{"compound": "orthorhombic CaSnSb2O8", "space_group": "#65", "method": "MACE-MPA-0 (machine-learned potential)", "remark": "without LO-TO splitting", "ω_max(Γ) [cm-1]": 728}